At the GGA-PBEsol level, SrIrNiZn (R3m, rhombohedral) shows an electronic density of states near the Fermi level (within about 0.2 eV) of 0.564 states/eV per atom, a mean carrier speed at the Fermi energy of 3.553 10⁵ m/s, a VRH shear modulus G of 33.31 GPa, a Hill-averaged Young's modulus of 88.12 GPa, a single-crystal elastic constant C11 of 204.6 GPa and a single-crystal elastic constant C12 of 94.10 GPa.
According to LDA, Ru3P2 (P-3m1, trigonal) has an electronic density of states near the Fermi level (within about 0.2 eV) of 0.515 states/eV per atom.
According to LDA, Cu2ZrP2 (P-3m1, trigonal) (lattice parameters set to Cu2ZrAs2 values) has an electronic density of states near the Fermi level (within about 0.2 eV) of 0.152 states/eV per atom.
At the r2SCAN+D3(BJ) level, NbMoSSe3 (P3m1, trigonal) shows an electronic density of states near the Fermi level (within about 0.2 eV) of 0.495 states/eV per atom.
At the GGA-PBEsol level, Cu2CdSnSeTe3 (Cm, monoclinic) (ε_[010] = -1.5%, uniaxial) shows an electronic density of states near the Fermi level (within about 0.2 eV) of 0.068 states/eV per atom, an E_strain of 1.182 meV atom⁻¹ and a uniaxial stress σ (positive in tension) of -0.880 GPa.
According to GGA-PBEsol, RhAu (I41/amd) (on the lattice of RhPt) has an electronic density of states near the Fermi level (within about 0.2 eV) of 1.481 states/eV per atom, a mean carrier speed at the Fermi energy of 2.727 10⁵ m/s, a spin polarization near the Fermi level of 3.59 % and a highest spin moment of any atom of 0.461 Bohr magnetons.
At the r2SCAN+SOC level, SrMgAu2Ga2 (P-3m1, trigonal) shows an electronic density of states near the Fermi level (within about 0.2 eV) of 0.331 states/eV per atom.
At the GGA-PBEsol level, Hf2Al (P63/mmc) shows an electronic density of states near the Fermi level (within about 0.2 eV) of 0.826 states/eV per atom, a VRH shear modulus G of 64.09 GPa, a Hill-averaged Young's modulus of 163.0 GPa, a single-crystal elastic constant C11 of 208.8 GPa, a single-crystal elastic constant C12 of 105.3 GPa and a single-crystal elastic constant C13 of 54.87 GPa.